{"compound": "ordered ZnIn0.5Ga0.5AsTe", "space_group": "Pm", "method": "r2SCAN+rVV10", "formation energy with respect to competing phases [meV/atom]": 27}
{"compound": "Pd5Te6 (0001) surface", "space_group": "P-31m", "system": "slab: large", "method": "r²SCAN", "hydrogen adsorption energy calculated with the r²SCAN functional [eV]": 0.16, "E_ads of CO (r2SCAN) [eV]": -1.28, "ΔE(H*) − ΔE(CO*) computed with r2SCAN [eV]": 1.44}
{"compound": "Pd13Ge2", "space_group": "P-1", "method": "r²SCAN", "crystal elongation from the Wulff construction": 1.02, "flatness of the equilibrium crystal shape": 1.01, "area fraction of the dominant facet family in the Wulff shape [%]": 15, "weighted surface energy of the Wulff shape [J/m²]": 1.45, "E_form (5 nm NP) [eV/atom]": -0.044, "sphericity of the Wulff shape": 0.94}
{"compound": "SrNiO3", "space_group": "P63/mmc", "method": "r2SCAN+U", "shear modulus of elasticity [GPa]": 81, "Young modulus [GPa]": 204}
{"compound": "Li17MnN6", "space_group": "Immm", "method": "r²SCAN", "magnetic moment [μ_B/atom]": 0.00}
{"compound": "PtSc15Ge8Se32", "space_group": "C2/m", "method": "r2SCANh", "formation enthalpy [eV/atom]": -1.34}
{"compound": "Cd4Te3S", "space_group": "I-42m", "system": "(102) surface", "method": "r²SCAN", "IP [eV]": 5.65}
{"compound": "Ni3ZnC", "space_group": "Pm-3m", "system": "(310) surface, no spin", "method": "r²SCAN", "E_vac − EF [eV]": 4.89}
{"compound": "HfTa2C3", "space_group": "Cmcm", "system": "dilute Cu solute", "method": "r²SCAN", "solution energy of Cu [eV]": 2.95, "dissolution energy of copper at saturation [eV]": 2.95, "misfit volume of Cu [Å^3]": 0.5, "heat of solution at saturation minus that from the element [eV]": 0.00}
{"compound": "PtHg", "space_group": "P4/mmm", "system": "(101) surface", "method": "r²SCAN", "surface formation energy [J/m²]": 0.88}
{"compound": "ZnTiN2", "space_group": "P-4m2", "method": "r²SCAN", "crystal density [g/cc]": 4.92, "formation energy with respect to competing phases [meV/atom]": 22, "cohesive energy [eV/atom]": 4.98}
{"compound": "Hg(HF)F2·H2O", "space_group": "C2/m", "method": "r2SCAN+rVV10", "magnetic moment [μ_B/atom]": 0.00}